Calculations on HgBeTe2 (Cm) with r²SCAN + spin-orbit coupling (remark: The undoped crystal's own electrons and holes change the coefficient by 10 μV/K or more up to 10¹⁸ per cm³ at 900 K, and the second set's often at heavier doping and lower temperature too. Those values hang on the gap, and on giving electrons and holes the same relaxation time. r2SCAN usually makes a gap too narrow. HSE06 gives these bands a gap of 1.37 eV) yield an electrical conductivity per relaxation time σ/τ of the undoped material in its most conductive direction at 600 K of 0.00045 ×10¹⁸ per Ω m s, an electrical conductivity per relaxation time σ/τ of the undoped material in its most conductive direction at 900 K of 0.022 ×10¹⁸ per Ω m s, an undoped σ/τ along the second-best conducting axis at 600 K of 0.00038 ×10¹⁸ per Ω m s, an undoped σ/τ along the second-best conducting axis at 900 K of 0.020 ×10¹⁸ per Ω m s, a lowest principal conductivity over scattering time at 600 K without doping of 9.5e-05 ×10¹⁸ per Ω m s and a lowest principal conductivity over scattering time at 900 K without doping of 0.0048 ×10¹⁸ per Ω m s.
With HSE06 + spin-orbit coupling, we obtain for ZrP2 (zirconium diphosphide) (Pnma) a relaxation-time-normalized electrical conductivity of the undoped crystal parallel to the a axis at room temperature of 140 ×10¹⁸ per Ω m s, a relaxation-time-normalized electrical conductivity of the undoped crystal parallel to the a axis at 600 K of 140 ×10¹⁸ per Ω m s, a relaxation-time-normalized electrical conductivity of the undoped crystal parallel to the a axis at 900 K of 140 ×10¹⁸ per Ω m s, a σbb/τ at zero doping and T = 300 K of 130 ×10¹⁸ per Ω m s, a σbb/τ at zero doping and T = 600 K of 130 ×10¹⁸ per Ω m s and a σbb/τ at zero doping and T = 900 K of 130 ×10¹⁸ per Ω m s.
With r²SCAN + spin-orbit coupling, we obtain for InGa3N4 (Cm) an electrical conductivity per relaxation time σ/τ of the undoped material in its most conductive direction at 900 K of 0.0013 ×10¹⁸ per Ω m s, an undoped σ/τ along the second-best conducting axis at 900 K of 0.0013 ×10¹⁸ per Ω m s and a lowest principal conductivity over scattering time at 900 K without doping of 0.0012 ×10¹⁸ per Ω m s.
Calculations on HfZr2Pd4As4 (Pm) with HSE06 + spin-orbit coupling yield a lowest principal conductivity over scattering time at room temperature without doping of 13 ×10¹⁸ per Ω m s, a lowest principal conductivity over scattering time at 600 K without doping of 14 ×10¹⁸ per Ω m s and a lowest principal conductivity over scattering time at 900 K without doping of 15 ×10¹⁸ per Ω m s.
With r²SCAN + spin-orbit coupling, we obtain for BiCuSe2 (Pnma) (remark: The undoped crystal's own electrons and holes change the coefficient by 10 μV/K or more up to 10¹⁹ per cm³ at 600 K and up to 10²⁰ at 900 K, and the second set's often at heavier doping and lower temperature too. Those values, of which some even have their sign reversed, hang on the gap, and on giving electrons and holes the same relaxation time. r2SCAN usually makes a gap too narrow. HSE06 gives these bands a gap of 0.75 eV) a relaxation-time-normalized electrical conductivity of the undoped crystal parallel to the a axis at room temperature of 0.0038 ×10¹⁸ per Ω m s, a relaxation-time-normalized electrical conductivity of the undoped crystal parallel to the a axis at 600 K of 0.45 ×10¹⁸ per Ω m s, a relaxation-time-normalized electrical conductivity of the undoped crystal parallel to the a axis at 900 K of 2.8 ×10¹⁸ per Ω m s, a σbb/τ at zero doping and T = 300 K of 0.0025 ×10¹⁸ per Ω m s, a σbb/τ at zero doping and T = 600 K of 0.29 ×10¹⁸ per Ω m s and a σbb/τ at zero doping and T = 900 K of 1.8 ×10¹⁸ per Ω m s.
Calculations on Ga4SnSb2Se (I-42m) with HSE06 + spin-orbit coupling yield a relaxation-time-normalized electrical conductivity of the undoped crystal parallel to the a axis at room temperature of 7.7e-06 ×10¹⁸ per Ω m s, a relaxation-time-normalized electrical conductivity of the undoped crystal parallel to the a axis at 600 K of 0.0089 ×10¹⁸ per Ω m s, a relaxation-time-normalized electrical conductivity of the undoped crystal parallel to the a axis at 900 K of 0.13 ×10¹⁸ per Ω m s, a σc/τ (undoped, 300 K) of 8.9e-06 ×10¹⁸ per Ω m s, a σc/τ (undoped, 600 K) of 0.0098 ×10¹⁸ per Ω m s and a σc/τ (undoped, 900 K) of 0.14 ×10¹⁸ per Ω m s.
Calculations on CaGaGe (P6_3/mmc) with r²SCAN + spin-orbit coupling (remark: The undoped crystal's own electrons and holes change the coefficient by 10 μV/K or more up to 10²¹ per cm³ at 300 K, up to 10²¹ at 600 K and up to 10²¹ at 900 K, and the second set's often at heavier doping and lower temperature too. Those values, of which some even have their sign reversed, hang on the overlap, and on giving electrons and holes the same relaxation time. r2SCAN can close a real gap. HSE06 gives these bands no gap) yield an intrinsic conductivity per unit relaxation time (σ/τ) at room temperature of 110 ×10¹⁸ per Ω m s, an intrinsic conductivity per unit relaxation time (σ/τ) at T = 600 K of 110 ×10¹⁸ per Ω m s and an intrinsic conductivity per unit relaxation time (σ/τ) at T = 900 K of 110 ×10¹⁸ per Ω m s.
Calculations on Sr2Sb (I4/mmm) with r²SCAN + spin-orbit coupling (remark: The undoped crystal's own electrons and holes change the coefficient by 10 μV/K or more up to 10²⁰ per cm³ at 300 K, up to 10²¹ at 600 K and up to 10²¹ at 900 K, and the second set's often at heavier doping and lower temperature too. Those values, of which some even have their sign reversed, hang on the overlap, and on giving electrons and holes the same relaxation time. r2SCAN can close a real gap. HSE06 gives these bands no gap) yield an intrinsic conductivity per unit relaxation time (σ/τ) at room temperature of 23 ×10¹⁸ per Ω m s, an intrinsic conductivity per unit relaxation time (σ/τ) at T = 600 K of 29 ×10¹⁸ per Ω m s and an intrinsic conductivity per unit relaxation time (σ/τ) at T = 900 K of 32 ×10¹⁸ per Ω m s.
Calculations on InSnTe (R-3m) with HSE06 + spin-orbit coupling yield a relaxation-time-normalized electrical conductivity of the undoped crystal parallel to the a axis at room temperature of 0.0073 ×10¹⁸ per Ω m s, a relaxation-time-normalized electrical conductivity of the undoped crystal parallel to the a axis at 600 K of 0.16 ×10¹⁸ per Ω m s, a relaxation-time-normalized electrical conductivity of the undoped crystal parallel to the a axis at 900 K of 0.60 ×10¹⁸ per Ω m s, a σc/τ (undoped, 300 K) of 0.024 ×10¹⁸ per Ω m s, a σc/τ (undoped, 600 K) of 0.39 ×10¹⁸ per Ω m s and a σc/τ (undoped, 900 K) of 1.2 ×10¹⁸ per Ω m s.
Calculations on BiIn2Te4 (P4/nnc) with HSE06 + spin-orbit coupling yield a relaxation-time-normalized electrical conductivity of the undoped crystal parallel to the a axis at 600 K of 0.00021 ×10¹⁸ per Ω m s, a relaxation-time-normalized electrical conductivity of the undoped crystal parallel to the a axis at 900 K of 0.012 ×10¹⁸ per Ω m s, a σc/τ (undoped, 600 K) of 3e-05 ×10¹⁸ per Ω m s and a σc/τ (undoped, 900 K) of 0.0019 ×10¹⁸ per Ω m s.
Calculations on Ca3PbH2 (Cmcm) with HSE06 + spin-orbit coupling yield a relaxation-time-normalized electrical conductivity of the undoped crystal parallel to the a axis at room temperature of 0.0096 ×10¹⁸ per Ω m s, a relaxation-time-normalized electrical conductivity of the undoped crystal parallel to the a axis at 600 K of 0.28 ×10¹⁸ per Ω m s, a relaxation-time-normalized electrical conductivity of the undoped crystal parallel to the a axis at 900 K of 0.98 ×10¹⁸ per Ω m s, a σbb/τ at zero doping and T = 300 K of 0.0033 ×10¹⁸ per Ω m s, a σbb/τ at zero doping and T = 600 K of 0.11 ×10¹⁸ per Ω m s and a σbb/τ at zero doping and T = 900 K of 0.55 ×10¹⁸ per Ω m s.
With r²SCAN + spin-orbit coupling, we obtain for Ag2SnSiTe4 (Fmm2) (remark: The undoped crystal's own electrons and holes change the coefficient by 10 μV/K or more up to 10¹⁸ per cm³ at 600 K and up to 10¹⁹ at 900 K, and the second set's often at heavier doping and lower temperature too. Those values, of which some even have their sign reversed, hang on the gap, and on giving electrons and holes the same relaxation time. r2SCAN usually makes a gap too narrow. HSE06 gives these bands a gap of 0.70 eV) an intrinsic conductivity per unit relaxation time (σ/τ) at room temperature of 0.00040 ×10¹⁸ per Ω m s, an intrinsic conductivity per unit relaxation time (σ/τ) at T = 600 K of 0.075 ×10¹⁸ per Ω m s and an intrinsic conductivity per unit relaxation time (σ/τ) at T = 900 K of 0.57 ×10¹⁸ per Ω m s.